crystal  space group  method  electronic density of states near the Fermi level (within about 0.4 eV) [states/eV per atom]
ZrCo4Ge6  I-42m  DFT-LDA  0.558